Within ωB97M-V/SMD//B3LYP-D4, INT3 of Ti-O bond cleavage in the Ti(OH)3-OTi(OH)3 cluster model of TiO2 by H3PO4 in aqueous solution (1 further explicit water, etchant at 1 mol/L, a path on which the metal first binds the new group; at this point: with the bond whole and a new group other than water on the metal) is found to have a Wiberg bond index (WBI) for the Ti-O bond to the departing group of 0.32, an IAO charge on the central Ti atom of 1.48 e and an IAO charge q(O) of the leaving atom of -0.78 e.